Computed values

At the GAM level, the (010) facet of scrutinyite (plumbic oxide) (8.9-Å-thick slab) shows a conduction band minimum below the vacuum level of 6.83 eV.